DFT results

N3 Y4 (R-3m, rhombohedral); r²SCAN+rVV10; calculated density 5.48 g/cm³; formation energy with respect to competing phases 20 meV/atom; cohesion energy 6.26 eV/atom; density of states at the Fermi level 0.22 per eV per atom
Lu1 Te2 Tl1 (R-3m, rhombohedral); MPB, on r²SCAN+rVV10 with the gap of HSE06; minimum center-to-center spacing of two waveguides at a wavelength of 1310 nm 1013 nm